Calculated properties

crystal & case & method & remark & result \\
\hline
a parallel bilayer of InSe in AbbA BccB stacking & at +2% biaxial strain, sites lettered from the bottom, anions in capitals & HSE06-D3(BJ) on r2SCAN+rVV10 geometries & not checked against measurements & electrostatic potential difference (vacuum above minus vacuum below) 11.8 mV \\
a parallel bilayer of MoS2 in AbA BcB stacking & at -2% biaxial strain, sites lettered from the bottom, anions in capitals & optB86b-vdW & not checked against measurements & electrostatic potential difference (vacuum above minus vacuum below) -52.0 mV; wavenumber of the rigid-layer shear mode 21.4 1/cm; interlayer breathing mode of rigid layers 35.7 1/cm; E$_{VB}$(K) − E_(VB−1)(K) 56 meV; change in average atomic-site electrostatic potential from the bottom layer to the top layer -49.7 mV \\
antiparallel bilayer of CdI2-type PbCl2 on InSe in AbbA CbA stacking & registry given bottom first, anions in caps, strained to a shared lattice constant a & HSE06-D3(BJ) on r2SCAN+rVV10 geometries & not checked against measurements & electrostatic potential difference (vacuum above minus vacuum below) 77.5 mV \\
bilayer of WSSe (Se-W-S from the bottom) on MoSSe (S-Mo-Se from the bottom) in AbA CaC stacking & registry given bottom first, anions in caps, strained to a shared lattice constant a & optB86b-vdW & not checked against measurements & electrostatic potential difference (vacuum above minus vacuum below) 94.9 mV; wavenumber of the rigid-layer shear mode 16.8 1/cm; interlayer breathing mode of rigid layers 28.9 1/cm \\
bilayer of H-WSTe (S-W-Te from the bottom) on MoSe2 midway between AbA BcB and AbA CaC stacking & registry given bottom first, anions in caps, strained to a shared lattice constant a & optB86b-vdW & not checked against measurements & electrostatic potential difference (vacuum above minus vacuum below) 1373.5 mV \\
antiparallel bilayer of SnSe2 on ZrSe2 midway between AbC AcB and AbC BaC stacking & registry given bottom first, anions in caps, strained to a shared lattice constant a & optB86b-vdW & not checked against measurements & electrostatic potential difference (vacuum above minus vacuum below) 26.2 mV \\
an antiparallel bilayer of GaSe-type AlTe on InSe in AbbA CbbC stacking & sites lettered from the bottom, anions in capitals, strained to a common lattice & HSE06-D3(BJ) on r2SCAN+rVV10 geometries & not checked against measurements & electrostatic potential difference (vacuum above minus vacuum below) 89.3 mV \\
a bilayer of MoSSe (S-Mo-Se from the bottom) on MoSSe (Se-Mo-S from the bottom) in AbA BcB stacking & sites lettered from the bottom, anions in capitals & optB86b-vdW & not checked against measurements & electrostatic potential difference (vacuum above minus vacuum below) -71.8 mV; wavenumber of the rigid-layer shear mode 20.0 1/cm; interlayer breathing mode of rigid layers 33.0 1/cm; E$_{VB}$(K) − E_(VB−1)(K) 74 meV; change in average atomic-site electrostatic potential from the bottom layer to the top layer -70.2 mV \\
monolayer α-In$_{2}$Se$_{3}$ (tetrahedral side down) atop monolayer α-In$_{2}$Se$_{3}$ (tetrahedral side up) in the AcBbA BcCaB arrangement & biaxially strained by +2%, stacking written from the bottom layer up, anion sites capitalized & HSE06-D3(BJ) on r2SCAN+rVV10 geometries & not checked against measurements; a layer's own planes slip at some shifts, so it may keep its form only by symmetry & electrostatic potential difference (vacuum above minus vacuum below) 12.8 mV \\
0°-aligned H-MoTe$_{2}$ homobilayer with the top layer's anions over the bottom layer's cations (AbA BcB) & biaxially strained by +2%, stacking written from the bottom layer up, anion sites capitalized & rev-vdW-DF2 & not checked against measurements & electrostatic potential difference (vacuum above minus vacuum below) -68.6 mV; wavenumber of the rigid-layer shear mode 16.9 1/cm; interlayer breathing mode of rigid layers 25.1 1/cm; E$_{VB}$(K) − E_(VB−1)(K) 79 meV; change in average atomic-site electrostatic potential from the bottom layer to the top layer -65.5 mV \\
AbA–BcB–CaC–BcB stacking configuration of 4-layer WS$_{2}$ & stacking written from the bottom layer up, anion sites capitalized & HSE06-D3(BJ) on r2SCAN+rVV10 geometries & not checked against measurements & electrostatic potential difference (vacuum above minus vacuum below) -49.3 mV; vertical electric polarisation P_2D (upwards taken as positive) -0.437 pC/m \\
AbC/AcB structure of antiparallel (AP) bilayer SnS$_{2}$ & biaxially strained by -4%, stacking written from the bottom layer up, anion sites capitalized & HSE06-D3(BJ) on r2SCAN+rVV10 geometries & not checked against measurements & electrostatic potential difference (vacuum above minus vacuum below) -2.4 mV \\
bilayer of H-WSTe (Te-W-S from the bottom) on WSe2 in AbA AcA stacking & registry given bottom first, anions in caps, strained to a shared lattice constant a & rev-vdW-DF2 & not checked against measurements & electrostatic potential difference (vacuum above minus vacuum below) -1340.3 mV \\
an antiparallel bilayer of PtSe2 on HfSe2 in AbC BaC stacking & sites lettered from the bottom, anions in capitals, strained to a common lattice & rev-vdW-DF2 & not checked against measurements & electrostatic potential difference (vacuum above minus vacuum below) -199.0 mV; wavenumber of the rigid-layer shear mode 11.6 1/cm; interlayer breathing mode of rigid layers 25.2 1/cm \\
R-type MoSe$_{2}$ homobilayer with AbA BcB stacking & biaxially strained by +2%, stacking written from the bottom layer up, anion sites capitalized & rev-vdW-DF2 & not checked against measurements & electrostatic potential difference (vacuum above minus vacuum below) -62.5 mV; wavenumber of the rigid-layer shear mode 18.4 1/cm; interlayer breathing mode of rigid layers 30.3 1/cm; E$_{VB}$(K) − E_(VB−1)(K) 68 meV; change in average atomic-site electrostatic potential from the bottom layer to the top layer -60.1 mV \\
AbbA CbA structure of the antiparallel (AP) bilayer with CdBr$_{2}$ above InSe & registry given bottom first, anions in caps, strained to a shared lattice constant a & rev-vdW-DF2 & not checked against measurements & electrostatic potential difference (vacuum above minus vacuum below) 71.2 mV; wavenumber of the rigid-layer shear mode 13.5 1/cm; interlayer breathing mode of rigid layers 23.8 1/cm \\
an antiparallel bilayer of PtSe2 in AbC AcB stacking & under a vertical pressure of 2 GPa, sites lettered from the bottom, anions in capitals & HSE06-D3(BJ) on r2SCAN+rVV10 geometries & not checked against measurements & electrostatic potential difference (vacuum above minus vacuum below) 121.0 mV \\
a bilayer of PtSSe (S-Pt-Se from the bottom) on H-MoTe2 in AbA AcB stacking & sites lettered from the bottom, anions in capitals, strained to a common lattice & rev-vdW-DF2 & not checked against measurements & electrostatic potential difference (vacuum above minus vacuum below) 483.1 mV \\
antiparallel bilayer of boron phosphide on MoS2 in AbA Ba stacking & registry given bottom first, anions in caps, strained to a shared lattice constant a & optB86b-vdW & not checked against measurements & electrostatic potential difference (vacuum above minus vacuum below) 157.5 mV; wavenumber of the rigid-layer shear mode 11.7 1/cm; interlayer breathing mode of rigid layers 55.4 1/cm \\
WSSe/MoSe$_{2}$ bilayer (AbA CaC stacking, top layer ordered S-W-Se from the interface outward) & registry given bottom first, anions in caps, strained to a shared lattice constant a & optB86b-vdW & not checked against measurements & electrostatic potential difference (vacuum above minus vacuum below) 722.3 mV; wavenumber of the rigid-layer shear mode 15.8 1/cm; interlayer breathing mode of rigid layers 28.2 1/cm \\
an antiparallel bilayer of PtS2 in AbC AcB stacking & at -4% biaxial strain, sites lettered from the bottom, anions in capitals & optB86b-vdW & not checked against measurements & electrostatic potential difference (vacuum above minus vacuum below) 87.8 mV; wavenumber of the rigid-layer shear mode 18.1 1/cm; interlayer breathing mode of rigid layers 27.4 1/cm; change in average atomic-site electrostatic potential from the bottom layer to the top layer 80.3 mV \\
parallel bilayer of HfS2 on H-MoTe2 in AbA BcA stacking & registry given bottom first, anions in caps, strained to a shared lattice constant a & HSE06-D3(BJ) on r2SCAN+rVV10 geometries & not checked against measurements & electrostatic potential difference (vacuum above minus vacuum below) -46.2 mV \\
a bilayer of GaSe-type In2SSe (S-In-In-Se from the bottom) on InSe in AbbA CaaC stacking & sites lettered from the bottom, anions in capitals, strained to a common lattice & HSE06-D3(BJ) on r2SCAN+rVV10 geometries & not checked against measurements & electrostatic potential difference (vacuum above minus vacuum below) 121.4 mV \\
parallel bilayer of GaS on H-MoTe2 in AbA CaaC stacking & registry given bottom first, anions in caps, strained to a shared lattice constant a & optB86b-vdW & not checked against measurements & electrostatic potential difference (vacuum above minus vacuum below) 35.8 mV; wavenumber of the rigid-layer shear mode 13.6 1/cm; interlayer breathing mode of rigid layers 26.8 1/cm \\